Task: estimate the rev-vdW-DF2 result for CH3O adsorbed on Ir(211) precovered with 1.8 CH2CHCH2 per nm² (1.09 nm² cell).
Answer: shortest bond from adsorbate O to surface Ir 2.11 Å, C-H bond length within the adsorbate 1.10 Å and C-O bond length within the adsorbate 1.44 Å